formula	symmetry	method	incompressibility [GPa]
W7Mo	R-3m	r2SCAN meta-GGA	315
L12 YbTl₃	-	r2SCAN meta-GGA	40
LaInO	P4/nmm	r2SCAN meta-GGA	62
Sr₂Ag₅Ga₅	Pmmm	r2SCAN meta-GGA	69
ZrMoN2	Pnma	r2SCAN meta-GGA	292
Sr₂MnSbO₆	I4/m	r2SCAN meta-GGA	151
YInS₃	Pnma	r2SCAN meta-GGA	72
Ba₂LaMn₂O₇	I4/mmm	r2SCAN meta-GGA	135
Ti3Pd4	R-3	r2SCAN meta-GGA	171
Ti3PtC2	P63/mmc	r2SCAN meta-GGA	222
Sr₂SnBi₂	Immm	r²SCAN+rVV10	40
V₃Co	Pm-3n	r²SCAN+rVV10	234